Calculated properties

C₆H₇N₃OS (space group P1̄) was studied in r²SCAN+rVV10, where its nearest neighbours (H–N) equals 1.02 Å, its nearest neighbours (C–H) equals 1.08 Å, its nearest neighbours (C–O) equals 1.25 Å, its nearest neighbours (C–N) equals 1.34 Å, its nearest neighbours (C–C) equals 1.37 Å and its nearest neighbours (C–S) equals 1.69 Å.
Within r²SCAN+rVV10, NaPS₄Sr (space group P2₁/m) is found to have a nearest neighbours (P–S) of 2.03 Å, a nearest neighbours (Na–S) of 2.92 Å and a nearest neighbours (Sr–S) of 2.97 Å.
CuInMg₃ (space group C2/m) was studied in r2SCAN meta-GGA, where its nearest neighbours (Mg–Cu) equals 2.62 Å and its nearest neighbours (Cu–In) equals 2.73 Å.
Au₆MgZn₆ (space group P6/mmm) was studied in r2SCAN meta-GGA, where its nearest neighbours (Zn–Zn) equals 2.62 Å, its nearest neighbours (Au–Zn) equals 2.67 Å and its nearest neighbours (Mg–Au) equals 2.95 Å.
Within r2SCAN meta-GGA, AuPt₂Sr₆ (space group P3̄1m) is found to have a nearest neighbours (Sr–Pt) of 3.01 Å and a nearest neighbours (Sr–Au) of 3.17 Å.
Within r2SCAN meta-GGA, Rh₂Ta₅V (space group P4̄m2) is found to have a nearest neighbours (Ta–V) of 2.52 Å, a nearest neighbours (Ta–Ta) of 2.55 Å and a nearest neighbours (Ta–Rh) of 2.81 Å.
Within r2SCAN meta-GGA, Ca₃GaGe₂ (space group Pnma) is found to have a nearest neighbours (Ga–Ge) of 2.55 Å, a nearest neighbours (Ca–Ga) of 2.95 Å and a nearest neighbours (Ca–Ge) of 3.01 Å.
Within r²SCAN+rVV10, O₂Sb₃Sr₇ (space group I4/mmm) is found to have a nearest neighbours (Sr–O) of 2.50 Å and a nearest neighbours (Sr–Sb) of 3.32 Å.